Simulation summary

| compound | space group | theory | long-wavelength limit of the optical refractive index n_∞ | electronic dielectric constant | refractive index at a wavelength of 589 nm | optical anisotropy Δn in the long-wavelength limit | birefringence at 589 nm | threshold energy for direct absorption of 1 per micrometer [eV] |
|---|---|---|---|---|---|---|---|---|
| HgPtTeO6 | P-31c, no. 163 | r2SCAN shifted to the HSE06 gap | 2.31 | 5.33 | 2.43 | 0.180 | 0.216 | 2.86 |